First-principles data

Crystal & Functional & Remark & Result \\
\hline
vapor-phase conversion of NbH$_{3}$Cl$_{2}$ and AlH$_{3}$ into NbH$_{4}$Cl and AlH$_{2}$Cl by exchange of ligands & ωB97X-D3(BJ) & - & reaction entropy at 298 K and 1 bar 22.1 J/(mol K); zero-point contribution to the reaction enthalpy 0.0 kJ/mol \\
gas-phase ligand exchange Mo(CH2CHCH2)Cp(CO)2 + AlI3 → MoCpI(CO)2 + Al(CH2CHCH2)I2 & ωB97X-D3(BJ) & - & reaction entropy at 298 K and 1 bar 44.9 J/(mol K); zero-point contribution to the reaction enthalpy -6.5 kJ/mol \\
the gas-phase ligand exchange TaH3(CH3O)2 + AlH3 → TaH4(CH3O) + AlH2(CH3O) & ωB97X-D3(BJ) & - & reaction entropy at 298 K and 1 bar 21.8 J/(mol K); zero-point contribution to the reaction enthalpy 3.1 kJ/mol \\
gas-phase reaction In(C5Me5) → In + C5Me5 & PBE0-D3(BJ) & not checked against measurements; spin-orbit coupling is treated only roughly & reaction entropy at 298 K and 1 bar 139 J/(mol K) \\
protolytic elimination of HCl from InCl$_{3}$ + H$_{2}$O$_{2}$ to form In(OOH)Cl$_{2}$ in the gas phase & ωB97X-D3(BJ) & - & reaction entropy at 298 K and 1 bar -1.8 J/(mol K); zero-point contribution to the reaction enthalpy -10.8 kJ/mol \\
abstraction Al(CH$_{3}$)$_{2}$Cl(g) + NH$_{2}$(g) → Al(CH$_{2}$)(CH$_{3}$)Cl(g) + NH$_{3}$(g) & ωB97X-D3(BJ) & - & reaction entropy at 298 K and 1 bar -2.9 J/(mol K); zero-point contribution to the reaction enthalpy 7.4 kJ/mol \\
vapor-phase conversion of ReF$_{6}$ and AlH$_{3}$ into ReHF$_{5}$ and AlH$_{2}$F by exchange of ligands & ωB97X-D3(BJ) & - & reaction entropy at 298 K and 1 bar 36.1 J/(mol K); zero-point contribution to the reaction enthalpy 9.0 kJ/mol \\
the gas-phase protolysis HfF4 + (CH3)2NNH2 → Hf(CH3N(CH3)NH)F3 + HF & ωB97X-D3(BJ) & - & reaction entropy at 298 K and 1 bar -21.3 J/(mol K); zero-point contribution to the reaction enthalpy -8.9 kJ/mol \\